Ca3InN (Pm-3m): theory against experiment

### Lattice constant a
| source | value | notes |
|---|---|---|
| r2SCAN | 4.924 Å | calculated |
| lab | 4.986 Å | cubic |